DFT results

Ca2Ni6SnC (R-3m), +1.2% biaxial strain in the (0001) plane
functional: r2SCAN meta-GGA
strain energy: 2.212 meV per atom
⟨σ_∥⟩ (tension positive): 1.827 GPa

intermetallic VAu2 (Cmcm), biaxial ε_∥ = +2.4%, (010) plane
functional: r2SCAN meta-GGA
remark: doubtful
strain energy: 15.90 meV per atom
⟨σ_∥⟩ (tension positive): 5.884 GPa

intermetallic ZrIr7 (Fm-3m), uniaxial strain ∥ [110]: +2%, transverse dimensions constant
functional: GFN1-xTB (tight binding)
strain energy: 6.337 meV per atom
σ (uniaxial, tension positive): 5.439 GPa

Mn6BGe2 (P-62m), uniaxial strain ∥ [11-20]: +1.5%, transverse dimensions constant
functional: SevenNet-l3i5 (machine-learned potential)
remark: doubtful: it relaxed to a cell whose proportions differ from the given one's by over 8%
strain energy: 1.600 meV per atom
σ (uniaxial, tension positive): 2.921 GPa

AlGaO3 (aluminum gallium oxide) (C2/c), biaxial ε_∥ = +0.8%, (001) plane
functional: PET-OMAD-S (machine-learned potential)
strain energy: 1.273 meV per atom
⟨σ_∥⟩ (tension positive): 2.542 GPa

RhPd8 (I4/mmm), +2.25% biaxial strain in the (001) plane, other dimensions held
functional: r2SCAN meta-GGA
remark: doubtful
strain energy: 17.77 meV per atom

RuAl2 (I4/mmm), +1% uniaxial strain along [001]
functional: HSE06 hybrid DFT
strain energy: 0.782 meV per atom
σ (uniaxial, tension positive): 2.264 GPa

SrTa2O6 (C2/m), +0.5% biaxial strain in the (100) plane
functional: BEEF-vdW
strain energy: 0.330 meV per atom
⟨σ_∥⟩ (tension positive): 0.925 GPa

C12H4F4Cl2Se2 (P-1), under uniaxial strain of -0.5% in the [010] direction
functional: rVV10
strain energy: 0.074 meV per atom
σ (uniaxial, tension positive): -0.401 GPa

HfZr2S2Te4 (Cm), +2.4% biaxial (001) strain at constant perpendicular cell length
functional: r²SCAN+D3(BJ)
strain energy: 10.39 meV per atom
⟨σ_∥⟩ (tension positive): 2.489 GPa

Y2BiO2 (yttrium bismuth oxide) (I4/mmm), under uniaxial strain of +3.6% in the [100] direction
functional: r2SCAN meta-GGA
remark: doubtful
strain energy: 5.612 meV per atom

Zn2SbTi3O8 (R-3m), biaxial ε_∥ = +1%, (10-10) plane
functional: MACE-MPA-0 (machine-learned potential)
strain energy: 1.319 meV per atom
⟨σ_∥⟩ (tension positive): 1.755 GPa